DFT results

We ran DFT-PBEsol on Co₂Pt₅Ni₃ in C2/m, No. 12 (+0.8% equibiaxial strain in (001)) and found that its net magnetization is 0.8 μB per atom.
We ran DFT (r2SCAN) on YNi₄InAl₂ in R3̄m, No. 166 and found that its compression modulus is 88 GPa.
We ran DFT-PBEsol on ordered Sn₀.₃₇₅Ge₀.₆₂₅ in P4̄3m, No. 215 and found that its lowest q = 0 optical phonon frequency ν_opt (minus sign if imaginary) is 50.26 cm-1.
We ran DFT (r2SCAN) on VFeGaC in P3̄m1, No. 164 and found that its stiffness matrix element C13 is 145.1 GPa, its stiffness matrix element C33 is 281.2 GPa, its stiffness matrix element C44 is 118.0 GPa, its maximum site-projected spin moment is 1.595 μ_B, its ν_H is 0.272 and its longitudinal acoustic velocity (polycrystalline average) is 6.806 km/s.
We ran vdW-DF2 on Ti3Sn in Pm-3m (-0.8% biaxial strain in the (001) plane) (remark: doubtful) and found that its average electron speed at the Fermi level is 1.679 10⁵ m/s.
When NaAgCrO₄ in I4̄, No. 82 is calculated with DFT (r2SCAN), the calculated direct gap E_g,dir is 1.651 eV.
We ran DFT (r2SCAN) on HfRh₆Au₂ in Immm, No. 71 and found that its volume per atom is 15 Å³/atom.
When WPd₁₂ in Im3̄, No. 204 is calculated with EAM (force field), the Hill-averaged shear modulus G_H is 41.32 GPa, the Young's modulus (Voigt–Reuss–Hill average) is 115.2 GPa, the stiffness matrix element C11 is 270.6 GPa, the stiffness matrix element C12 is 137.7 GPa, the stiffness matrix element C44 is 29.76 GPa and the ν_H is 0.394.
When CoPt2Ni in P4/mmm is calculated with DFT-PBEsol, the a-axis lattice constant is 2.667 Å, the unit-cell parameter c is 7.236 Å, the density ρ is 16.38 g cm⁻³ and the average nearest-neighbour interatomic distance is 2.609 Å.
We ran vdW-DF-cx on WC-type zirconium monotelluride and found that its E_form is -0.9 eV/atom.
When Cu₃CaTe₄ in P4̄3m, No. 215 is calculated with r²SCAN+rVV10, the E_form is -0.2 eV/atom.
When HfPtS₄ in I4₁md, No. 109 is calculated with DFT-PBEsol, the E_form is -0.7 eV/atom.